Simulation summary

When monoclinic Sn2As2Te5 in Cm is calculated with PET-OMat-S (machine-learned potential), the softest optical mode frequency at q = 0 (negative if unstable) is -60.40 cm^-1. We ran DFT-LDA on Nb3Ir in Pm-3n and found that its ΔEf is -0.42 eV atom⁻¹. When orthorhombic AlB3P2Sb2 in Cmm2 is calculated with GGA-PBEsol (remark: without LO-TO splitting), the maximum zone-center phonon frequency (no LO-TO splitting) is 620 cm^-1. We ran r²SCAN on tetragonal Sn2ZnHgAs4 in I-4 and found that its calculated energy gap is 0.00 eV. We ran r²SCAN on LaZnGaAl2 in Imm2 and found that its cell volume per atom is 20.2 Å³ per atom. We ran LMBJ on trigonal GaIn2Na3O6 in P-31m (uniaxial strain ∥ [0001]: -2%) and found that its calculated energy gap is 5.06 eV. When tetragonal Ir2CaSiGe in I4mm (+1% (100) biaxial strain) is calculated with r²SCAN (remark: without LO-TO splitting), the maximum zone-center phonon frequency (no LO-TO splitting) is 395 cm^-1. When Al2BAs3 in Imm2 (+1% biaxial strain in the (100) plane) is calculated with TM, the cell volume per atom is 19.6 Å³ per atom. We ran GGA-PBEsol on monoclinic GaIn3S2Se4 in Cm and found that its me* is 0.21 m₀. We ran GGA-PBEsol on trigonal Ga2In2As3Sb in P3m1 (pressure: 0.5 GPa) and found that its softest optical mode frequency at q = 0 (negative if unstable) is 26.69 cm^-1. When trigonal copper indium selenide in P3m1 is calculated with r²SCAN, the ΔEf is -0.49 eV atom⁻¹. In experiments on CuInSe2 (I-42d), the formation enthalpy is -200 kJ/mol, or -0.52 eV/atom. We ran HSE on trigonal Zn3Hg2MgS6 in P3m1 (pressure: 1.5 GPa) and found that its a is 3.940 Å, its c-axis length is 19.50 Å, its volumetric mass density is 5.154 g/cm³, its avg. NN distance rNN is 2.384 Å, its shortest S–neighbor distance in the first coordination shell is 2.329 Å and its longest S–neighbour distance in the first coordination sphere is 2.513 Å. We ran optB88-vdW on LaRu2SiAs in I4mm (+1% biaxial strain in the (001) plane, other dimensions held) and found that its N(E) within ~0.2 eV of EF is 0.436 states/eV per atom, its ΔE vs. the undeformed cell is 3.930 meV atom⁻¹ and its mean biaxial stress (tension positive) is 3.321 GPa. When monoclinic Sr3PN in Cm is calculated with BLYP, the orientationally averaged effective hole mass (harmonic average) is 1.059 m₀. When rhombohedral MoTiS4 in R3m is calculated with r2SCAN+D3(BJ), the N(E) within ~0.2 eV of EF is 0.285 states/eV per atom. When orthorhombic NiRhIrTa in Pmmm is calculated with DFT-LDA, the ΔEf is -0.55 eV atom⁻¹.